Computed values

Formula, Space group, Case, Theory, Result
Co₄NbTa, P-6m2, spins alternating (11-20) planes, DFT (PBE), crystallographic density Dx 11.16 g cm⁻³; mean NN distance 2.500 Å
SnGePb12, R3m, -, DFT (PBEsol), crystallographic density Dx 8.075 g cm⁻³; mean NN distance 2.917 Å; cell parameter a 4.799 Å; length of lattice vector c 82.84 Å; average distance from the Pb site to its 4 nearest neighbors 2.959 Å